DFT results

LiTlHfF6 (P-31c) / r2SCAN / field gradient Vzz (Li) -0.061 ×10²¹ V/m² / field gradient's asymmetry (Li) 0.00 / quadrupole coupling size (Li) 0.059 MHz / highest NQR line (Li) 0.029 MHz / field gradient Vzz (Tl) -5.46 ×10²¹ V/m² / field gradient's asymmetry (Tl) 0.00